{"compound": "rhombohedral ordered CdTe₀.₅Se₀.₅", "space_group": "R3m, No. 160", "system": "absolute temperature 300 K", "method": "r2SCAN+rVV10", "median free path (heat carriers) [nm]": 77, "median speed (heat carriers) [km/s]": 1.6, "median lifetime (heat carriers) [ps]": 39}
{"compound": "hexagonal BCa₃O₃Sb", "space_group": "P6₃/mmc, No. 194", "system": "absolute temperature 300 K", "method": "r2SCAN meta-GGA", "median free path (heat carriers) [nm]": 23, "median speed (heat carriers) [km/s]": 3.1, "median lifetime (heat carriers) [ps]": 7.5}
{"compound": "orthorhombic Er₂S₄Sr", "space_group": "Pnma, No. 62", "system": "absolute temperature 300 K", "method": "r2SCAN meta-GGA", "median free path (heat carriers) [nm]": 38, "median speed (heat carriers) [km/s]": 2.2, "median lifetime (heat carriers) [ps]": 12}
{"compound": "Na2Zn2O3", "space_group": "P43212", "system": "at 300 K", "method": "r2SCAN meta-GGA", "median free path (heat carriers) [nm]": 35, "median speed (heat carriers) [km/s]": 2.6, "median lifetime (heat carriers) [ps]": 10}